cubic RuSe2(100)/orthorhombic FeSe2(101) junction
functional: r2SCAN+rVV10
work of separation per unit area: 1.58 J m-2
shortest interatomic distance across the interface: 2.41 angstrom
interface dipole: -0.0909 eV

face-centered cubic Al(111)/hexagonal ScB2(0001) junction
functional: r2SCAN+rVV10
work of separation per unit area: 3.63 J m-2
shortest interatomic distance across the interface: 2.12 angstrom
ΔΦ (Al relative to ScB2): -1.63 eV

rhombohedral Bi2Te2S(0001)/hexagonal BN(0001) junction
functional: r2SCAN+rVV10 with HSE06 band edges
valence band step from BN to Bi2Te2S: 1.44 eV
conduction band step from BN to Bi2Te2S: -3.84 eV

orthorhombic LaRhO3(001)/orthorhombic BaMgF4(010) junction
functional: r2SCAN+rVV10 with HSE06 band edges
valence band step from BaMgF4 to LaRhO3: 4.62 eV
conduction band step from BaMgF4 to LaRhO3: -2.70 eV

monoclinic Ir4Si5(001)/stannite-type Cu2CdGeTe4(001) junction
functional: r2SCAN+rVV10
shortest interatomic distance across the interface: 2.46 angstrom
interface dipole: 0.262 eV

cubic MgS(100)/orthorhombic Y3GaO6(110) junction
functional: r2SCAN+rVV10
work of separation per unit area: 0.984 J m-2
shortest interatomic distance across the interface: 2.10 angstrom
interface dipole: 1.49 eV

face-centered cubic Au(110) on rhombohedral KYS2(10-14)
functional: r2SCAN+rVV10 with HSE06 band edges
remark: this method failed a lab check: a barrier's change between two metals on one substrate
electron injection barrier: 1.08 eV
hole injection barrier: 2.17 eV

hexagonal Pr(0001)/body-centered cubic W(100) junction
functional: r2SCAN+rVV10
work of separation per unit area: 3.45 J m-2
shortest interatomic distance across the interface: 2.91 angstrom
ΔΦ (Pr relative to W): -1.07 eV